Simulation summary

Compound	Space group	System	Method	Bulk modulus [GPa]	experiment
CoZnOTe	P3m1	-	CHGNet 0.3.0 (machine-learned potential)	41	-
Sn$_2$GeSiO$_8$	Pmmm	-	DFT-PBE	195	-
GeVCSn	P3m1	-	PET-OMat-S (machine-learned potential)	65	-
Ga$_4$InP$_4$As	R3m	-	GFN1-xTB (tight binding)	69	-
KHfPBr$_2$	P$\bar{6}$m2	-	PW91	40	-
cubic GeTiO$_3$	-	external pressure of 3 GPa	DFT-PBE	193	-
spinel MgCr$_2$S$_4$	-	external pressure of 5 GPa	r²SCAN+rVV10	114	-
wurtzite AlSb	P63mc	-	PBE+D3(BJ)	54	AlSb (F-43m): bulk modulus 59 GPa (polycrystal, 298 K)